[r2SCAN+rVV10] K₂Tl₃GaBr₆ (C2/m): electron DOS effective mass = 0.75 m_0, effective density of states in the conduction band at room temperature = 1.6e+19 cm^-3, energy of the next conduction band above the lowest one = 0.47 eV, effective hole mass = 0.68 m_0, valence band DOS mass = 1.7 m_0, effective density of states in the valence band at room temperature = 5.5e+19 cm^-3
[DFT (r2SCAN)] TiNb₃ (Fm-3m): Curie point Tc = 170 K, T_ord (mean field) = 204 K, Curie–Weiss temperature = 202 K, width of the magnon spectrum = 320 meV
[DFT (r2SCAN)] CaPd₂Ag (P4/mmm): real relative permittivity (n² − k²) at 633 nm = -2.1, imaginary part of the dielectric constant at a wavelength of 633 nm = 15
[DFT (r2SCAN)] ordered CuTe₀.₅S₀.₅ (R3m): theoretical E_gap with SO coupling = 0.00 eV
[r2SCAN+rVV10] Ca₄AsNTe (Cmcm): N quadrupolar coupling magnitude = 0.908 MHz, highest N NQR frequency = 0.702 MHz, electric field gradient Vzz at Te = -6.02 ×10²¹ V/m², EFG asymmetry parameter η at the Te site = 0.26
[r2SCAN+rVV10] NH₄MgBr₃ (P6₃): Mg quadrupolar coupling magnitude = 0.897 MHz, highest Mg NQR frequency = 0.269 MHz, electric field gradient Vzz at Br = -8.05 ×10²¹ V/m², EFG asymmetry parameter η at the Br site = 0.58, Br quadrupolar coupling magnitude = 60.1 MHz, highest Br NQR frequency = 31.7 MHz
[hybrid DFT (HSE06)] TlGdSe₄ (P4/nbm): theoretical bandgap = 1.13 eV
[r2SCAN+rVV10] C₁₄H₂₂Cu₃O₁₆S₂ (P-1): elastic modulus c45 = 4.0 GPa, elastic modulus c46 = 1.5 GPa, elastic modulus c56 = 3.1 GPa